Computed values

compound  symmetry  case  functional  remark  magnetic moment [μB per atom]  lab value
Nd$_2$AlGaO$_6$  No. 148  -  DFT (PBEsol)  -  0.6  -
MnNbO4  I-4m2  (100) surface, 5.9 Å film  DFT (PBE)  -  0.7  -
chromous bromide (CrBr$_2$)  No. 12  2D sheet, 2 layers thick  PBE+D3(BJ)  not the ground state  1.3  -
Ni3Ga  -  (111) film, about 8 Å thick, with Al for the outermost Ga  RPBE  -  0.2  -
1T-chromium ditelluride  -  2D sheet, 2 layers thick  vdW-DF  -  0.8  -
Heusler MnNi$_2$Sb  -  -  r2SCAN meta-GGA  -  1.1  saturation moment per atom = 0.88 μB (L21, spontaneous magnetisation at 4.2 or 5 K)
FeCoB  No. 46  (010) slab, 5.0 Å thick  DFT (PBE)  -  1.1  -
VOTe  No. 65  (100) slab, 9.6 Å thick  DFT (PBE)  -  0.4  -
PrAu2Al2  P4/nmm  -  DFT (PBEsol)  -  0.5  -
titanium(IV) oxide (TiO$_2$)  -  slab model of the (110) surface, around 8 angstroms thick, outermost oxygen swapped out for selenium  DFT (PBEsol)  -  0.1  -
vanadium(II) selenide (VSe)  No. 194  -  PW91  not the ground state  1.0  -
RbSmS2  R-3m  (11-20) surface, 6.2 Å film  DFT (PBEsol)  -  1.2  -